First-principles data

r²SCAN on HSE06 geometries run on 4H-SiC (space group P63mc), Si on C's site next to interstitial C, 4H polytype, charge +1, spin 1/2, on the quasi-cubic site of C, about Cs symmetry, nucleus: Si with 1 C at 1.90 Å and 4 Si at 2.18 to 2.33 Å, part of the defect, 1.9 Å from the atom with the most spin (remark: this charge is never the stable one; the isotropic part lacks core polarization) finished: Fermi-contact hyperfine coupling a for silicon-29 = 23.9 MHz, ²⁹Si anisotropic hyperfine parameter b (with A∥ = a + 2b) = -2.56 MHz
HSE06 hybrid DFT run on diamond cubic Si, bismuth–vacancy pair (E center) (Bi_Si–V_Si), charge +1, spin 1, about Cs symmetry, nucleus: Si with 3 Si at 2.34 to 2.36 Å and 1 Bi at 2.74 Å, 4.5 Å from the atom with the most spin, mean of 2 alike (remark: the ground state is unsure; the isotropic part lacks core polarization) finished: Fermi-contact hyperfine coupling a for silicon-29 = -29.0 MHz, ²⁹Si anisotropic hyperfine parameter b (with A∥ = a + 2b) = -7.14 MHz